DFT results

1. MoFe4Pt [F-43m, #216]: r2SCAN zz component of the Mo electric-field-gradient tensor in its principal axis system 0.00 ×10²¹ V/m², zz component of the Fe electric-field-gradient tensor in its principal axis system -7.22 ×10²¹ V/m², Fe-site field-gradient asymmetry parameter 0.00, zz component of the Pt electric-field-gradient tensor in its principal axis system 0.00 ×10²¹ V/m²
2. KTlReBr6 [P-31c, #163]: r2SCAN+rVV10 formation energy per atom -0.86 eV per atom
3. Ba3Sb2P [P-62m, #189]: r2SCAN+rVV10 V/N 39.2 Å^3/atom
4. Hf4Co3Al16 [P4/mmm, #123]: r2SCAN zz component of the Hf electric-field-gradient tensor in its principal axis system 8.25 ×10²¹ V/m², Hf-site field-gradient asymmetry parameter 0.12, unsigned quadrupole coupling constant (QCC) of Hf 672 MHz, frequency of the uppermost Hf NQR line 144 MHz